Simulation summary

With PET-OMat-S+D3(BJ) (machine-learned potential), we obtain for Ag3TaSSe3 (R3m) a shear modulus (Hill average) of 9.41 GPa, a Young's modulus (Hill average) of 25.08 GPa, an elastic constant C11 of 35.73 GPa, an elastic constant C12 of 16.13 GPa, an elastic constant C13 of 21.51 GPa and an elastic constant C33 of 35.92 GPa.
With LDA, we obtain for the point defect Va_{Cu}[0] (10-fold site) in monoclinic YNi4Cu8 (C2/m, monoclinic) (26-atom simulation cell) a density of states within about 0.4 eV of the Fermi level of 0.651 states/eV per atom.